DFT results

gaseous WI5, name: tungsten pentaiodide | ωB97M-V//ωB97X-D3(BJ) (remark: not checked against measurements; probably a little low, as the bonds to iodine come out too short) | vertical electron affinity 3.39 eV
gaseous Fe(CO)3, name: tricarbonyliron | PBE0-D3(BJ)//ωB97X-D3(BJ) (remark: not checked against measurements; the double hybrid and the other functionals disagree) | vertical electron affinity 1.06 eV
gaseous Ru(NMe2), name: (dimethylamido)ruthenium | r2SCAN-D4//ωB97X-D3(BJ) (remark: not checked against measurements) | vertical electron affinity 0.67 eV | adiabatic electron affinity 0.71 eV | anion vertical detachment energy 0.71 eV
gaseous Si(SiH3)2, name: bis(silyl)silicon | r2SCAN-D4//ωB97X-D3(BJ) (remark: not checked against measurements) | vertical electron affinity 2.01 eV | adiabatic electron affinity 2.30 eV | anion vertical detachment energy 2.46 eV
gaseous TiBr3, name: titanium tribromide | CCSD(T)//ωB97X-D3(BJ) (remark: not checked against measurements) | vertical electron affinity 1.80 eV | adiabatic electron affinity 2.19 eV | anion vertical detachment energy 2.65 eV
gaseous PtI2, name: platinum diiodide | r2SCAN-D4//ωB97X-D3(BJ) (remark: not checked against measurements; probably a little low, as the bonds to iodine come out too short) | vertical electron affinity 3.13 eV | anion vertical detachment energy 3.29 eV
gaseous Co(C2Me2)(CO)(NO), name: (2-butyne)(carbonyl)(nitrosyl)cobalt | ωB97M-V//ωB97X-D3(BJ) (remark: not checked against measurements; the double hybrid and the other functionals disagree; spin-contaminated) | vertical electron affinity 0.30 eV | adiabatic electron affinity 0.57 eV
gaseous NiO2, name: nickel dioxide | ωB97M-V//ωB97X-D3(BJ) (remark: not checked against measurements; unsure, as CCSD(T) disagrees; a ground state's spin is unsure) | vertical electron affinity 2.98 eV | adiabatic electron affinity 3.17 eV
gaseous SiO2, name: silicon dioxide | PBE0-D3(BJ)//ωB97X-D3(BJ) (remark: not checked against measurements) | vertical electron affinity 1.55 eV | adiabatic electron affinity 2.13 eV | anion vertical detachment energy 2.91 eV
gaseous CrI3, name: chromium triiodide | r2SCAN-D4//ωB97X-D3(BJ) (remark: not checked against measurements; probably a little low, as the bonds to iodine come out too short) | vertical electron affinity 3.14 eV | anion vertical detachment energy 3.75 eV
gaseous Mo(acac)2, name: bis(acetylacetonato)molybdenum | ωB97M-V//ωB97X-D3(BJ) (remark: not checked against measurements; spin-contaminated) | vertical electron affinity 0.10 eV
gaseous MoI, name: molybdenum monoiodide | CCSD(T)//ωB97X-D3(BJ) (remark: not checked against measurements; probably a little low, as the bonds to iodine come out too short) | vertical electron affinity 1.28 eV | anion vertical detachment energy 1.55 eV
gaseous FeI2(CO)4, name: tetracarbonyldiiodoiron | r2SCAN-D4//ωB97X-D3(BJ) (remark: not checked against measurements; probably a little low, as the bonds to iodine come out too short) | vertical electron affinity 1.83 eV | anion vertical detachment energy 3.30 eV
gaseous SiF2, name: silicon difluoride | ωB97M-V//ωB97X-D3(BJ) (remark: not checked against measurements) | vertical electron affinity 0.05 eV | anion vertical detachment energy 0.34 eV
gaseous HfOI2, name: diiodooxohafnium | PBE0-D3(BJ)//ωB97X-D3(BJ) (remark: not checked against measurements; probably a little low, as the bonds to iodine come out too short) | vertical electron affinity 2.19 eV | anion vertical detachment energy 2.39 eV
gaseous C6F12O, name: perfluoro(2-methyl-3-pentanone) | B2GP-PLYP-D3(BJ)//ωB97X-D3(BJ) (remark: not checked against measurements) | vertical electron affinity 0.92 eV | anion vertical detachment energy 2.30 eV
gaseous ReOF2, name: difluorooxorhenium | ωB97M-V//ωB97X-D3(BJ) (remark: not checked against measurements; spin-contaminated) | vertical electron affinity 1.37 eV
gaseous RuO, name: ruthenium monoxide | ωB97M-V//ωB97X-D3(BJ) (remark: not checked against measurements) | vertical electron affinity 1.31 eV | adiabatic electron affinity 1.32 eV | anion vertical detachment energy 1.32 eV
gaseous BCl2I, name: dichloroiodoborane | B2GP-PLYP-D3(BJ)//ωB97X-D3(BJ) (remark: not checked against measurements) | vertical electron affinity 0.17 eV | adiabatic electron affinity 0.77 eV | anion vertical detachment energy 1.82 eV
gaseous RuI2, name: ruthenium diiodide | B2GP-PLYP-D3(BJ)//ωB97X-D3(BJ) (remark: not checked against measurements; probably a little low, as the bonds to iodine come out too short) | vertical electron affinity 2.90 eV | anion vertical detachment energy 2.99 eV
gaseous Ni(CO)2(CNMe), name: dicarbonyl(methyl isocyanide)nickel | PBE0-D3(BJ)//ωB97X-D3(BJ) (remark: not checked against measurements) | vertical electron affinity 0.30 eV | adiabatic electron affinity 0.68 eV | anion vertical detachment energy 1.25 eV
gaseous ZrEtCl, name: chloro(ethyl)zirconium | B2GP-PLYP-D3(BJ)//ωB97X-D3(BJ) (remark: not checked against measurements; a ground state's spin is unsure; spin-contaminated) | vertical electron affinity 0.60 eV | adiabatic electron affinity 0.77 eV
gaseous Rh(OH), name: hydroxorhodium | PBE0-D3(BJ)//ωB97X-D3(BJ) (remark: not checked against measurements; not a one-electron transition, so may not be a spectrum's first strong band) | vertical electron affinity 0.94 eV
gaseous BiI, name: bismuth monoiodide | r2SCAN-D4//ωB97X-D3(BJ) (remark: not checked against measurements; probably a little low, as the bonds to iodine come out too short) | vertical electron affinity 1.47 eV